triclinic Cd4 Hf3 O12 Sn1 (#2), -3% [001] uniaxial strain by r2SCAN => maximum distance from O to its first-shell neighbors 2.434 Å, mean lateral strain ε_lat 0.780 %
orthorhombic K1 O1 (#64), +1.5% [100] uniaxial strain by HSE06 => maximum distance from O to its first-shell neighbors 1.493 Å, mean lateral strain ε_lat -0.433 %
urea phase IV (CH4N2O), pressure: 2 GPa by rVV10 => maximum distance from O to its first-shell neighbors 1.271 Å, ΔV/V -11.13 %
orthorhombic O1 Sn1 (#31) by r²SCAN+D3(BJ) => maximum distance from O to its first-shell neighbors 2.131 Å
orthorhombic Li2 O1 (#62), pressure: 4 GPa by HSE06 => maximum distance from O to its first-shell neighbors 2.055 Å, ΔV/V -4.394 %
α-MoO3 (Pnma), +1.6% biaxial strain in the (100) plane by r²SCAN+rVV10 => maximum distance from O to its first-shell neighbors 1.964 Å, lattice strain Δd/d0 of the (100) planes -2.091 %
triclinic C18H10F3NO6S4 (#2), pressure: 1 GPa by rVV10 => maximum distance from O to its first-shell neighbors 1.466 Å, ΔV/V -5.712 %
monoclinic C4H4O2 (#4), pressure: 1.5 GPa by HSE06+D3 => maximum distance from O to its first-shell neighbors 1.229 Å, ΔV/V -9.953 %